clean Cu(111) compared with amorphous Al2O3 with an OH density of 7.2 nm⁻², initial uptake of HfCl4 after the inhibitor pyridine (100 Pa; a full layer wherever it stays), precursor at 10 Pa by transition-state theory on rev-vdW-DF2//r2SCAN+rVV10 (no better than guessing on published processes) (remark: this method missed its lab check on sticking probabilities; first steps on ideal surfaces, not a film's selectivity; one patch of a glass that a learned potential made; the limits are for a further step that takes 1 s or no time; the slab has a lower form; this approach missed its lab check on selectivity; uptake on Al2O3 may be too high; uptake on Cu(111) is rough) → minimum log10 ratio of the uptake rate on Cu(111) to that on Al2O3 at 150 °C -8.8, minimum log10 ratio of the uptake rate on Cu(111) to that on Al2O3 at 250 °C -10.2, minimum log10 ratio of the uptake rate on Cu(111) to that on Al2O3 at 350 °C -11.1, upper estimate of log10 of the uptake rate on Cu(111) relative to Al2O3 at 150 °C 0.0, upper estimate of log10 of the uptake rate on Cu(111) relative to Al2O3 at 250 °C 0.0, upper estimate of log10 of the uptake rate on Cu(111) relative to Al2O3 at 350 °C -0.1